one Fe atom on a substrate-free 1T-PtSe2 single layer with an isolated Se vacancy in the upper atomic plane of Se, relaxed adsorption geometry, approach from above | r²SCAN+rVV10 (remark: this method missed its lab check) | height above the mid-plane of the sheet: 1.10 Å